{"formula": "monoclinic As₅MoTi₂", "sg": "No. 8", "xc": "r²SCAN+rVV10", "density [g/cm³]": 6.80, "energy above competing phases [meV/atom]": 41, "cohesive energy [eV/atom]": 4.52, "states at Fermi level [per eV per atom]": 0.26}
{"formula": "tetragonal FeMn", "sg": "No. 129", "xc": "r²SCAN", "density [g/cm³]": 7.14, "energy above competing phases [meV/atom]": 29, "cohesive energy [eV/atom]": 3.92, "states at Fermi level [per eV per atom]": 0.76}
{"formula": "monoclinic Mn₅Sc₂", "sg": "No. 8", "xc": "r²SCAN", "density [g/cm³]": 5.15, "energy above competing phases [meV/atom]": 112, "cohesive energy [eV/atom]": 3.47, "states at Fermi level [per eV per atom]": 0.78}
{"formula": "trigonal As₂Cu₂LiY", "sg": "No. 164", "xc": "r²SCAN+U", "density [g/cm³]": 6.25, "states at Fermi level [per eV per atom]": 0.03}
{"formula": "triclinic GaNbS₅W", "sg": "No. 1", "xc": "r²SCAN+rVV10", "density [g/cm³]": 5.39, "energy above competing phases [meV/atom]": 41}
{"formula": "monoclinic In₆O₁₀", "sg": "No. 14", "xc": "r²SCAN", "density [g/cm³]": 6.89, "energy above competing phases [meV/atom]": 127, "cohesive energy [eV/atom]": 4.29}
{"formula": "tetragonal Al₂Si", "sg": "No. 123", "xc": "r²SCAN", "density [g/cm³]": 2.53, "energy above competing phases [meV/atom]": 203, "cohesive energy [eV/atom]": 3.75, "states at Fermi level [per eV per atom]": 0.34}
{"formula": "trigonal Fe₂O₉Tc₂Zn₂", "sg": "No. 165", "xc": "r²SCAN", "density [g/cm³]": 6.15, "cohesive energy [eV/atom]": 4.98}
{"formula": "orthorhombic B₅BaO₄", "sg": "No. 31", "xc": "r²SCAN", "density [g/cm³]": 4.33, "energy above competing phases [meV/atom]": 40, "cohesive energy [eV/atom]": 6.47}
{"formula": "BiPd2ZrS6", "sg": "P21/c", "xc": "r²SCAN+rVV10", "density [g/cm³]": 5.68, "energy above competing phases [meV/atom]": 65, "cohesive energy [eV/atom]": 4.38}
{"formula": "triclinic Ba₂CuTaTe₅", "sg": "No. 2", "xc": "r²SCAN", "density [g/cm³]": 6.14, "energy above competing phases [meV/atom]": 88, "cohesive energy [eV/atom]": 4.08, "states at Fermi level [per eV per atom]": 0.19}
{"formula": "orthorhombic FMoO", "sg": "No. 31", "xc": "r²SCAN+U", "density [g/cm³]": 5.58, "energy above competing phases [meV/atom]": 46}
{"formula": "NiGe6", "sg": "R-3m", "xc": "r²SCAN", "density [g/cm³]": 5.82, "energy above competing phases [meV/atom]": 69, "cohesive energy [eV/atom]": 4.00, "states at Fermi level [per eV per atom]": 0.20}
{"formula": "BaMnSbSe4", "sg": "P4/nbm", "xc": "r²SCAN", "density [g/cm³]": 4.76}
{"formula": "GeB2Se5", "sg": "C2221", "xc": "r²SCAN+rVV10", "density [g/cm³]": 3.52, "energy above competing phases [meV/atom]": 106, "cohesive energy [eV/atom]": 3.90}
{"formula": "monoclinic AlCuHg₃O₅", "sg": "No. 4", "xc": "r²SCAN+rVV10", "density [g/cm³]": 9.36, "energy above competing phases [meV/atom]": 35, "cohesive energy [eV/atom]": 3.63}